Task: estimate the hybrid DFT (HSE06) result for MgWSe4 [P2/c].
Answer: calculated band gap 0.0 eV

Q: What does PBEsol+D3(BJ) give for the (010) orthorhombic InGa<sub>2</sub>Sb<sub>3</sub> surface [C222<sub>1</sub>] (9.4 Å thick layer) (remark: doubtful: it includes the strain energy of another functional's geometry)?
A: The E<sub>surf</sub> is 0.8 J/m2.

Task: estimate the DFT (r2SCAN) result for RbMgSb [P4/nmm].
Answer: formation energy per atom -0.7 eV atom⁻¹

Task: estimate the mBEEF result for a substitutional Mo atom (12-fold site) in beta-W (on 1 of 32 sublattice sites).
Answer: near-Fermi-level density of states (DOS, window half-width ≈ 0.4 eV) 0.424 states/eV per atom

Q: What does DFT (r2SCAN) give for Cr replacing Nb in Cr3Si-type Nb<sub>3</sub>Al (on 1 of 24 sublattice sites)?
A: The near-Fermi-level density of states (DOS, window half-width ≈ 0.4 eV) is 1.062 states/eV per atom, the spin polarization near the Fermi level is -3.12 %, the net spin magnetic moment per cell is 4.787 μ_B and the maximum spin magnetic moment on a single atom is 3.187 μ_B.

Q: What does WC give for tetragonal TaPt [P4/nmm] (remark: doubtful: it includes the strain energy of another functional's geometry)?
A: The formation energy per atom is -0.6 eV atom⁻¹.

Q: What does DFT (r2SCAN) give for Li10CuAgO8 [C2/m]?
A: The photon energy at which the absorption coefficient reaches 10 μm⁻¹ is 2.105 eV, the reflectance at 589 nm is 23.21 %, the optical constant n at 589 nm is 2.770, the imaginary part of the refractive index at 589 nm is 0.467, the optical constant n at 193 nm is 1.501 and the imaginary part of the refractive index at 193 nm is 0.794.

Q: What does DFT (LDA) give for the (110) cubic ScAgZn<sub>2</sub> surface [F-43m] (11.3 Å thick layer)?
A: The workfunction is 4.3 eV.

Task: estimate the optB88-vdW result for the (11-20) trigonal Ti<sub>3</sub>TaAl<sub>2</sub>C<sub>2</sub> surface [P3m1] (6.1 Å thick layer).
Answer: calculated band gap 0.0 eV

Q: What does DFT-PBEsol give for TiNb2Ga2 [P4/mbm]?
A: The lowest zone-center optical phonon frequency (negative if imaginary) is 117.7 cm^-1.

Task: estimate the DFT (r2SCAN) result for the (110) cubic Cs<sub>2</sub>RbAsF<sub>6</sub> surface [Fm-3m] (13.3 Å thick layer).
Answer: electron affinity 0.7 eV

Q: What does hybrid DFT (HSE06) give for the (110) surface of Rh4Al [I4/m] (8.4 Å film)?
A: The calculated band gap is 0.0 eV.

Q: What does MACE-MPA-0 (machine-learned potential) give for rhombohedral BaAg<sub>2</sub>Al [R-3m]?
A: The lowest zone-center optical phonon frequency (negative if imaginary) is 54.47 cm^-1.

Task: estimate the DFT-PBEsol result for Si substituting for Ga (site 3 of 3) in InGa5P6 [Pmm2] (1 in 10).
Answer: length of lattice vector a 3.904 Å, b-axis length 11.82 Å, cell parameter along the c axis 5.401 Å, mean dopant-site bond length (CN = 4) 2.281 Å and relative variation of the volume per atom -0.486 %

Task: estimate the hybrid DFT (HSE06) result for Sn3Si2GeN8 [Cm].
Answer: ρ 6.519 g/cm³, mean nearest-neighbour distance 1.907 Å, length of lattice vector a 10.33 Å, b-axis length 6.035 Å, cell parameter along the c axis 5.969 Å and lattice parameter β (conventional cell) 125.2 deg

Q: What does r2SCAN+SOC give for a neutral Au interstitial in hexagonal YAu<sub>2</sub>Al<sub>3</sub> [P6/mmm] (54-atom simulation cell) (remark: doubtful)?
A: The near-Fermi-level density of states (DOS, window half-width ≈ 0.4 eV) is 0.257 states/eV per atom.